Computed values

We ran RPBE//r²SCAN+rVV10 on the reaction InMe3 → InMe2* + Me* (dissociative adsorption) on bare RuO2(110) (1.18 nm² cell) (remark: not checked against measurements; its electronic state is in doubt; r2SCAN+rVV10's magnetism here may be an artefact) and found that its reaction energy (from the separated reactants to the product) is -0.42 eV and its reaction energy (from the separated reactants to the product, at the best site found) is -1.02 eV.
We ran optB88-vdW//rev-vdW-DF2 on the reaction Al(N(CH3)2)(iPr-amd)* → Al(N(CH3)2)* + iPr-amd* on Al-terminated NiAl(100) (iPr-amd: N,N'-diisopropylacetamidinate) (remark: this method puts whole depositions too far uphill) and found that its reaction energy (each species adsorbed separately) is -0.46 eV.
We ran r²SCAN+rVV10//rev-vdW-DF2 on the reaction SiH4* → SiH3* + H* on Si-terminated NiSi2(111) precovered with 13.0 Ni per nm² (1.15 nm² cell) (remark: not checked against measurements) and found that its reaction energy (each species adsorbed separately) is -0.64 eV.
We ran RPBE//rev-vdW-DF2 on the reaction AlClI3* → AlClI2* + I* on Al-terminated D023-ZrAl3(110) (remark: this method puts whole depositions too far uphill) and found that its reaction energy (each species adsorbed separately) is -1.14 eV.
We ran rev-vdW-DF2//r²SCAN+rVV10 on the etch step *HfBr3 + HBr(g) → *HfBr3-Br + H (on 1 O), where Br is shared with Hf and Hf (HBr splitting its H-Br bond; once the site has reacted with 3 HBr) on uncovered amorphous HfO₂ surface (1.19 nm^2 surface supercell) (remark: not checked against measurements; a surface atom is also pulled from its site; one patch of a glass that a learned potential made; other bonds change too; the product isn't quite the equation's) and found that its reaction energy (from the separated reactants to the product) is -1.39 eV.
We ran RPBE//r²SCAN+rVV10 on the reaction O-H* + (O)2SiH(NMe2)* → (O)3SiH* + HNMe2 (later ligand exchange; following O-H* + SiH(NMe2)3 → O-SiH(NMe2)2* + HNMe2 and then O-H* + O-SiH(NMe2)2* → (O)2SiH(NMe2)* + HNMe2; the grafted Si is bonded to two O of the surface) on hydroxylated α-phase Al₂O₃(0001) at 15.3 bridging OH per nm² (slab area 1.37 nm² per cell) (remark: not checked against measurements; the by-product is still bonded) and found that its reaction energy (to the adsorbed products, before desorption) is -0.06 eV and its desorption energy of the gaseous product is -0.30 eV.
When splitting of surface-bound SiCl₂OC(CH₃)(CHC(CH₃)(O)) into acac* and SiCl₂* on the Co/Si-terminated (110) facet of CoSi₂ (acac: acetylacetonate) is calculated with RPBE//rev-vdW-DF2 (remark: not checked against measurements), the reaction energy (each species adsorbed separately) is 0.01 eV.
We ran rev-vdW-DF2//r²SCAN+rVV10 on the etch step (*O)2Si(OH)2 + H2O(g) + H2O(g) → (*O)Si(OH)3 + *OH + H2O(g) (H2O breaking the Si-O back bond, with a second H2O as the proton's relay) on amorphous SiO₂ with a surface OH concentration of 4.1 × 10¹⁴ cm⁻² (1.45 nm² cell, Si site starting with 1.60, 1.63, 1.64 and 1.64 Å bonds to O) (remark: not checked against measurements; one patch of a glass that a learned potential made; one site of one small amorphous model; the surface is metastable, as it has a lower form) and found that its reaction energy (from the separated reactants to the separated products) is -0.13 eV, its reaction energy (from the separated reactants to the separated products, at the best site found) is -0.49 eV and its reaction energy (from the separated reactants to the adsorbed products, before desorption) is -0.82 eV.
When the reaction AlH2(hfac)* → AlH2* + hfac* on Cu(111) (hfac: hexafluoroacetylacetonate) is calculated with RPBE//rev-vdW-DF2 (remark: this method puts whole depositions too far uphill; a bond is so stretched that an adsorbate may be little more than its pieces), the reaction energy (each species adsorbed separately) is 2.12 eV.
We ran r²SCAN+rVV10 on the etch step (*N)3Si(OH) + H2O(g) → (*N)2Si(OH)2 + *NH (H2O breaking the Si-N back bond) on amorphous Si3N4 with 4.3 NH2 and 4.3 NH per nm² (at the Si that starts bonded to O at 1.65, N at 1.73, N at 1.78 and N at 1.79 Å, whose 1.79 Å bond breaks, 1.16 nm² cell) (remark: not checked against measurements; its edge-sharing tetrahedra may be unusually reactive; one patch of a glass that a learned potential made; one site of one small amorphous model; the surface is metastable, as it has a lower form) and found that its reaction energy (from the separated reactants to the product) is -1.72 eV.
We ran r²SCAN+rVV10//rev-vdW-DF2 on the reaction Ni(Me-amd)2* + H* → Ni(Me-amd)* + HMe-amd* on Al-terminated Ni2Al3(10-11) (HMe-amd: N,N'-dimethylacetamidine, Me-amd: N,N'-dimethylacetamidinate) (remark: this method puts whole depositions too far uphill) and found that its reaction energy (each species adsorbed separately) is -0.59 eV.
We ran RPBE//rev-vdW-DF2 on the surface step H₂* → 2 H* over mixed Co/Si-terminated CoSi(100) carrying 8.5 Cl per nm² (cell cross-section 1.17 nm^2) (remark: not checked against measurements; the surface itself rearranges) and found that its reaction energy (each species adsorbed separately) is -0.14 eV.
When the reaction Zr(N(CH3)2)3(Cp)* → Zr(N(CH3)2)3* + (Cp)* on Si-terminated ZrSi2(021) (axes c < a < b) is calculated with optB88-vdW//rev-vdW-DF2 (remark: this method puts whole depositions too far uphill), the reaction energy (each species adsorbed separately) is -0.48 eV.
We ran RPBE//rev-vdW-DF2 on the decomposition of SiH₄* to SiH₃* + H* over silicon-terminated TaSi₂(101̄2) with preadsorbed bromine (7.9 atoms/nm²) (cell cross-section 1.53 nm^2) (remark: not checked against measurements; the surface itself rearranges; it may split as it lands; an adsorbed state may be short-lived; the layer has a lower arrangement that the search missed; may include a further rebuilding of the surface) and found that its reaction energy (each species adsorbed separately) is 1.15 eV.
When the reaction Si3H8* → SiH3SiH2* + SiH3* on Si-terminated NbSi2(10-12) precovered with 7.8 CH3O per nm² (1.53 nm² cell) is calculated with rev-vdW-DF2 (remark: not checked against measurements; the surface itself rearranges; an adsorbed state may be short-lived; it may split as it lands; the layer rearranges into a higher form than its reference, and a lower one may exist), the reaction energy (each species adsorbed separately) is 0.93 eV.
We ran RPBE//rev-vdW-DF2 on SiH₄* + I* → SiH₃* + HI* on Mo(110) (6.2 I/nm² precoverage) (cell cross-section 1.12 nm^2) (remark: not checked against measurements; the layer rearranges into a higher form than its reference, and a lower one may exist; it may split as it lands; an adsorbed state may be short-lived) and found that its reaction energy (each species adsorbed separately) is 1.11 eV.
When the reaction Al(C2H5)2(acac)* → Al(C2H5)2* + acac* on Al/Cu-terminated θ-CuAl2(101) (acac: acetylacetonate) is calculated with optB88-vdW//rev-vdW-DF2 (remark: this method puts whole depositions too far uphill), the reaction energy (each species adsorbed separately) is 0.39 eV.
We ran rev-vdW-DF2//r²SCAN+rVV10 on the reaction CH3* + H* → CH4(g) (recombinative desorption) at an adatom and the nearest rest atom (Ge-CH3 and Ge-H) on otherwise clean Ge(111)-2×2 with adatoms (1.66 nm² cell) (remark: not checked against measurements) and found that its reaction energy (to the separated products) is -0.08 eV, its reaction energy (to the adsorbed products, before desorption) is -0.16 eV and its desorption energy of the gaseous product is 0.08 eV.
We ran RPBE//rev-vdW-DF2 on the reaction CHC(O)O* → CC(O)O* + H* on Rh(100) (remark: not checked against measurements) and found that its reaction energy (each species adsorbed separately) is -0.01 eV.
We ran ωB97M-V//r²SCAN+rVV10 on the etch step *GaF2 + *N + HF(g) + H2O(g) → *GaF2-F + *N-H + H2O(g), where F is shared with Ga (HF splitting its H-F bond over GaF2 and N, with H2O as the proton's relay) on GaN(0001), with three F for every four top Ga atoms (1.05 nm² cell) (remark: not checked against measurements; other bonds change too; the polar slab has an unscreened field) and found that its reaction energy (from the separated reactants to the separated products) is -0.83 eV.
We ran HSE06-D3(BJ)//r²SCAN+rVV10 on the etch step (*C)3CF + F(g) → (*C)2CF2 + *C• (F• breaking the C-C back bond) on diamond(111), with one F on each top C atom (0.88 nm² cell) (remark: not checked against measurements; its electronic state is in doubt) and found that its reaction energy (from the separated reactants to the product) is 4.81 eV.
When the reaction Ru(cyclo[CH2CHCHCHCHCH])* → Ru* + cyclo[CH2CHCHCHCHCH]* on Ru/Si-terminated CsCl-type RuSi(110) precovered with 14.4 Si per nm² (0.97 nm² cell) is calculated with RPBE//rev-vdW-DF2 (remark: this method puts whole depositions too far uphill), the reaction energy (each species adsorbed separately) is 0.35 eV.
When the etch step *Ti + *NH2 + HBr(g) → *Ti-Br + NH3(g) (HBr turning NH2 into NH3; once the site has reacted with 2 HBr) on clean TiN(100) surface (1.16 nm^2 surface supercell) is calculated with RPBE//r²SCAN+rVV10 (remark: not checked against measurements; other bonds change too), the reaction energy (from the separated reactants to the separated products, at the best site found) is -1.30 eV.
When the elementary step SiI₃CH₃* + * → SiI₂CH₃* + I* on Mo₅Si₃(110) with Si termination is calculated with r²SCAN+rVV10//rev-vdW-DF2 (remark: not checked against measurements), the reaction energy (each species adsorbed separately) is -1.72 eV.